Compound, Symmetry, Case, Functional, Remark, Result
reaction Al(C₂H₅)₃* + RuF₅* → Al(C₂H₅)₃F* + RuF₄* on the Al/Ru-terminated RuAl(110) surface, -, -, harmonic transition-state theory on optB88-vdW//rev-vdW-DF2, the same calculation in rev-vdW-DF2 missed its lab check on barriers; further bonds break past the saddle, base-10 logarithm of the per-site forward rate constant in s⁻¹ at 200 °C and unit coverages 6.4; base-10 logarithm of the per-site forward rate constant in s⁻¹ at 300 °C and unit coverages 7.4; base-10 logarithm of the per-site forward rate constant in s⁻¹ at 400 °C and unit coverages 8.0
baddeleyite-type hafnium(IV) oxide, -, "Ni interstitial defect, spin magnetic moments of 1 and 0 μB in charge states +1 and 0, respectively", DD-r²SCAN, -, (0/+1) level relative to the valence band maximum 5.29 eV; (0/+1) level's depth below the conduction band minimum 1.29 eV
a-InGaZnO (In:Ga:Zn = 4:2:3), -, "In atom (bonded to 6 O; 3.73 Å from the defect) at an O vacancy holding one H (charge -1; as H on metal; the missing O was bonded to 3 In and 1 Zn; nearest metals In at 2.0 Å, In at 2.0 Å, Zn at 2.3 Å, In at 2.7 Å and Zn at 3.2 Å)", r2SCAN meta-GGA, "not checked against measurements; a learned potential made the glass; it may ionize in a larger cell; metals trap two of the electrons, and in HSE06 such forms are almost never as stable as charge +1; without the cell's charged background, about 0.2 eV higher per unit of positive charge; with the core hole its sign may differ", "In 1s binding energy shift without final-state effects, relative to the In average in the defect-free film -0.46 eV; In 1s binding energy shift without final-state effects, relative to the same atom in the absence of the defect -0.10 eV"
zinc-blende GaP, F-43m, "O on P's site next to Si on Ga's site, charge +1, spin 1/2, about Cs symmetry, nucleus: Ga with 4 P at 2.36 to 2.37 Å, 3.78 Å from the atom with the most spin, mean of 2 alike", HSE06 hybrid DFT, this charge is never the stable one; the isotropic part lacks core polarization, isotropic hyperfine parameter a(⁶⁹Ga) 72.9 MHz; axial hyperfine coupling constant b of ⁶⁹Ga (with A∥ = a + 2b) 3.66 MHz
alpha-aluminum(III) oxide, R3̄c, "Ru interstitial defect, charge +3, spin 1/2, about C1 symmetry, nucleus: Al with 6 O at 1.85 to 1.92 Å and 1 Ru at 2.26 Å, part of the defect, 2.26 Å from the atom with the most spin", DD-PBE0 on HSE06 geometries, the isotropic part lacks core polarization, ²⁷Al isotropic hyperfine coupling constant -7.38 MHz; ²⁷Al dipolar hyperfine coupling b (A∥ = a_iso + 2b) 1.00 MHz
clean Si(001)-(2×1) surface, -, "reaction InCl3(g) → InCl2* + Cl* (dissociative adsorption; the two halves go to neighbouring atoms of two dimers in one row) at whichever two nearby dimer atoms give the lowest path (bare Si and bare Si), periodic surface cell, 2.36 nm²", HSE06-D3(BJ)//r²SCAN+rVV10, "r2SCAN+rVV10 missed its lab check on barriers; a barrierless path may exist; a higher saddle may lie on the way; a lower path may exist; a state with two lone dangling bonds may have a lower, spin-polarized form; its electronic state is in doubt; other bonds change too; the saddle covers only a later part of the step; the saddle covers only part of the step; the saddle may be that of another motion", reverse reaction barrier 0.33 eV
oxygen vacancy in amorphous indium–zinc oxide (In:Zn atomic ratio 1:3), -, "Fermi level at the conduction band edge, relative to ½O₂", HSE06 hybrid DFT, a learned potential made the glass; not checked against measurements, "σ(E_f) at the most stable site across samples, q = +2 0.31 eV"
"CH₃CH₂CH₂* dissociation into CH₃CHCH₂* + H* on ScSi(010) (Sc/Si termination, c < a < b setting)", -, -, RPBE//rev-vdW-DF2, not checked against measurements, ΔEr (each adsorbed species calculated separately) 0.60 eV
amorphous In-Ga-Zn oxide (In:Ga:Zn = 5:1:3), -, "In atom (bonded to 5 O at 2.00 to 2.20 Å), defect-free, quenched sample 6", r2SCAN meta-GGA, "such values missed their lab check, which had only other elements; a learned potential made the glass", ¹¹⁵In C_Q -192 MHz; asymmetry parameter of the nuclear quadrupole interaction 0.12
"Ir(111)-(2×2)-O (θ = 1/4, fcc sites)", -, "surface O atom (bonded to H and Ir, and to Si of the adsorbate; 1.1 Å above the adsorbate-free surface's top heavy atom) beside reacted SiH2(NMe2)2 (split into C4H12N2Si (on Ir and O), H (on O) and H (on Ir)), surface coverage 0.98 nm⁻²", PBEsol ΔSCF on r²SCAN+rVV10 geometries, "its lab check passed, but had no case like this; other products may be lower", "O 1s binding energy (referenced to the Fermi level, calibrated to one measured line) 532.00 eV"
"interstitial O near the interface of SiO₂ with the polar 4H-SiC faces, (0001) and (000-1)", -, "0.3 Å deep on the 4H-SiC side of interface 1, Si-face 4H-SiC(0001)/SiO₂, 1 C + 1 Si bonds at q = 0, 2 Si bonds at q = -2", HSE06 hybrid DFT, one site in one model; one charge is only metastable; its rebonding leaves an atom further out short of a bond; this method missed its lab check, defect level (0/-1) above EV of 4H-SiC 3.37 eV; 0/-1 ionization level below the CBM of 4H-SiC -0.23 eV; (0/-1) charge transition level above the VBM of amorphous SiO₂ 5.55 eV; depth of the (0/-1) defect level below the conduction band edge of amorphous SiO₂ 1.92 eV
non-crystalline In-Ga oxide of metal composition In:Ga = 1:5, -, "O atom (neighbours Ga at 1.86 Å (which has 4 O), Ga at 1.99 Å (4 O), In at 2.09 Å (6 O)), defect-free, melt-quenched sample 3, broadened by 1 eV, energy scale aligned to the experimental peak of ZnO", LAK with a full core hole on r²SCAN geometries, such values missed their lab check; a learned potential made the glass, "leading-edge position of the O K-edge XAS at σ_abs = 0.25 Mb 531.96 eV; centroid energy of the O K-edge absorption spectrum between 528 and 548 eV 538.47 eV; position of the 1st of 3 absorption peaks at the O K edge 533.8 eV; E_peak (O K-edge XAS, 2nd of 3 peaks) 538.9 eV; E_peak (O K-edge absorption, peak 3 of 3) 541.3 eV"